Computed values

Compound, Case, Method, Remark, Energy change on moving the solute from a substitutional site in bulk W to the most stable segregation site [eV]
Al at the Σ5 (210)[001] symmetric tilt grain boundary in bcc W, one solute atom per 0.90 nm², r2SCAN, this method missed its lab check, -0.91